First-principles data

According to PBEsol on HSE06 geometries, a defect pair of Ga at the Mg position and Na at the Mg position in cubic magnesium oxide (MgO) (space group Fm-3m) (charge -1, spin 1/2, about C2v symmetry, nucleus: Mg with 6 O at 2.07 to 2.14 Å, 4.15 Å from the atom with the most spin, mean of 2 alike) (remark: this charge is never the stable one; the isotropic part lacks core polarization) has an A_iso(²⁵Mg) of -8.59 MHz and an anisotropic ²⁵Mg hyperfine coupling constant b (A∥ = a + 2b) of -0.27 MHz.

At the PBEsol on HSE06 geometries level, Mg on Hf's site next to Sc on Hf's site in HfO2 (space group Pca21) (charge 0, spin 1/2, about C1 symmetry, nucleus: Mg with 7 O at 1.98 to 2.43 Å, part of the defect, 2.43 Å from the atom with the most spin) (remark: a lower, rearranged state exists; the electron may be partly the host's own; the isotropic part lacks core polarization) shows an A_iso(²⁵Mg) of 0.87 MHz and an anisotropic ²⁵Mg hyperfine coupling constant b (A∥ = a + 2b) of -0.18 MHz.